ordered Na₀.₂₅Li₀.₇₅H (Pm3̄m) by PBE0@PBE -> computed energy gap 5.1 eV
rutile zinc fluoride (P4₂/mnm), at 3 GPa by GW (G₀W₀@PBE) -> computed energy gap 6.9 eV; vs experimental value: ZnF2 (P42/mnm) at ambient pressure: band gap = 7.0 eV
gallium phosphide by RPBE+D3+SOC -> computed energy gap 1.7 eV; vs experimental value: band gap = 2.26 eV (zinc blende, indirect)
ZrCoAs (F4̄3m) by DFT-LDA -> computed energy gap 1.2 eV